{"formula": "potassium bismuth niobium oxide K₂BiNbO₆", "sg": "Fm-3m, no. 225", "xc": "PBE", "longitudinal speed of sound in a polycrystal [km/s]": 6.716, "transverse speed of sound in a polycrystal [km/s]": 4.042, "elastic Debye temperature [K]": 551.8}